Formula, Space group, Case, Method, Result
Ba2InTaO6 (barium indium tantalum oxide), Fm-3m, -, r2SCAN, ΔE_f -2.99 eV atom⁻¹
Y-Ta-Pt compound YTaPt6, P4/mmm, boron in an interstitial position (B_i), r2SCAN, binding energy for single-B insertion -1.41 eV; ΔV on adding one B atom 13.9 Å3; change in the cell's net magnetic moment due to a single boron interstitial 0.00 Bohr magnetons
HfZr2N4 (hafnium zirconium nitride), I-42d, -, r2SCAN, shear modulus G 113 GPa; modulus of elasticity in tension 285 GPa
Co-Ru-Ga compound CoRu3Ga, Cm, -, r2SCAN, magnetization M 0.11 μB per atom
Bi3 F5 O2, Pnma, -, "r²SCAN, for its lowest face", surface energy γ 0.25 J/m^2; ionisation energy (IE) for this crystal face 7.07 eV
Rb2SiSeS2, C2/m, -, r²SCAN+rVV10, atomic volume 30.5 A^3/atom
O6 Pr1 Sb1 Ti1, P312, -, r2SCAN, ΔE_f -2.80 eV atom⁻¹
Ca-Au-Sn compound CaAu3Sn2, C2/m, -, r2SCAN, atomic volume 22.1 A^3/atom